First-principles data

With r2SCAN+rVV10, we obtain for a single B adatom on the Ru(0001) surface a nearest-neighbour distance to Ru at the preferred adsorption site of 2.00 Å, a zad − z_top(clean) at the lowest-energy site of 1.18 Å, a QTAIM (Bader) charge at the minimum-energy site of 0.04 e and an adatom spin moment magnitude (Hirshfeld) at the preferred adsorption site of 0.00 Bohr magnetons.